When the recoil ejection of HfF from the surface of fluorinated (1̄11)-oriented surface of monoclinic-phase HfO₂ with fluorine at 18.3 atoms per square nanometre (kick along the outward normal to the group HfF as a whole, which has 4 Hf-O and 4 Hf-F bonds to the surface and whose Hf lies 2.02 Å below the highest atom, 1.31 nm² cell at 0 K, one trajectory after a recoil of 12.42 eV, the departing fragment being the kicked atoms with any ligands that hung on them, less any that have broken away) is calculated with r2SCAN molecular dynamics (remark: may be off, as the trajectory didn't conserve energy well), the surface-normal kinetic energy of the escaping fragment at 139.06 fs is 2.83 eV, the surface-normal kinetic energy of the escaping fragment at 168.37 fs is 2.97 eV, the surface-normal kinetic energy of the escaping fragment at 198.37 fs is 3.07 eV, the surface-normal kinetic energy of the escaping fragment at 225.37 fs is 2.97 eV, the surface-normal kinetic energy of the escaping fragment at 258.37 fs is 2.40 eV and the surface-normal kinetic energy of the escaping fragment at 292.86 fs is 1.66 eV.
When the recoil ejection of Ti(OH) from the surface of hydroxylated anatase TiO2(001), with 4.7 terminal OH per nm² (kick along the outward normal to the group Ti(OH) as a whole, which has 4 Ti-O bonds to the surface and whose Ti lies 2.25 Å below the highest atom, 1.28 nm² cell at 0 K, one trajectory after a recoil of 16.73 eV, the departing fragment being the kicked atoms with any ligands that hung on them, less any that have broken away) is calculated with r2SCAN molecular dynamics, the surface-normal kinetic energy of the escaping fragment at 7.63 fs is 15.17 eV, the surface-normal kinetic energy of the escaping fragment at 15.18 fs is 12.46 eV, the surface-normal kinetic energy of the escaping fragment at 24.36 fs is 9.00 eV, the surface-normal kinetic energy of the escaping fragment at 34.78 fs is 5.64 eV, the surface-normal kinetic energy of the escaping fragment at 48.9 fs is 3.45 eV and the surface-normal kinetic energy of the escaping fragment at 67.44 fs is 1.66 eV.
We ran r2SCAN molecular dynamics on the recoil ejection of GaF from the surface of a-InGaZnO₄, initially bare, with O swapped for 2 F at 3.4 nm⁻² (kick along the outward normal to the group GaF as a whole with ligands that it shared with its neighbours, which has 2 Ga-O, 2 Ga-F and 1 F-Zn bonds to the surface and whose Ga lies 1.52 Å below the highest atom, 1.16 nm² cell at 0 K, one trajectory after a recoil of 14.89 eV, the departing fragment being the kicked atoms with any ligands that hung on them, less any that have broken away) (remark: a learned potential made the glass) and found that its surface-normal kinetic energy of the escaping fragment at 130.69 fs is 0.46 eV.
When the recoil ejection of Cu from the surface of Cu(100), with half a layer of Cl in fourfold hollows (c(2×2)) (kick along the outward normal to the Cu atom, which has 8 Cu-Cu and 2 Cu-Cl bonds to the surface and lies 1.66 Å below the highest atom, 1.01 nm² cell at 0 K, one trajectory after a recoil of 6.634 eV, the departing fragment being the kicked atoms with any ligands that hung on them, less any that have broken away) is calculated with r2SCAN molecular dynamics, the surface-normal kinetic energy of the escaping fragment at 102.3 fs is 1.98 eV, the surface-normal kinetic energy of the escaping fragment at 126.29 fs is 1.03 eV, the surface-normal kinetic energy of the escaping fragment at 155.21 fs is 1.15 eV and the surface-normal kinetic energy of the escaping fragment at 181.21 fs is 1.18 eV.
We ran r2SCAN molecular dynamics on the recoil ejection of MoN from the surface of N-modified Mo(110) (1.2 N nm⁻² added to the bare surface) (kick along the outward normal to the group MoN as a whole with ligands that it shared with its neighbours, which has 10 Mo-Mo and 3 N-Mo bonds to the surface and whose Mo lies 1.10 Å below the highest atom, 0.84 nm² cell at 0 K, one trajectory after a recoil of 9.319 eV, the departing fragment being the kicked atoms with any ligands that hung on them, less any that have broken away) and found that its surface-normal kinetic energy of the escaping fragment at 14.29 fs is 7.00 eV, its surface-normal kinetic energy of the escaping fragment at 28.73 fs is 4.52 eV, its surface-normal kinetic energy of the escaping fragment at 46.93 fs is 4.80 eV, its surface-normal kinetic energy of the escaping fragment at 63.65 fs is 4.86 eV, its surface-normal kinetic energy of the escaping fragment at 83.3 fs is 2.80 eV and its surface-normal kinetic energy of the escaping fragment at 114.18 fs is 0.88 eV.
When the recoil ejection of Si(OH)2 from the surface of reconstructed a-SiO₂ surface with OH, further modified with 0.7 HF per nm² (kick along the outward normal to the group Si(OH)2 as a whole, which has 2 Si-O bonds to the surface and whose Si lies 2.52 Å below the highest atom, 1.45 nm² cell at 0 K, one trajectory after a recoil of 16.64 eV, the departing fragment being the kicked atoms with any ligands that hung on them, less any that have broken away) is calculated with r2SCAN molecular dynamics (remark: a learned potential made the glass), the surface-normal kinetic energy of the escaping fragment at 82.78 fs is 1.76 eV, the surface-normal kinetic energy of the escaping fragment at 103.35 fs is 1.63 eV, the surface-normal kinetic energy of the escaping fragment at 130.93 fs is 1.06 eV and the surface-normal kinetic energy of the escaping fragment at 162.43 fs is 0.48 eV.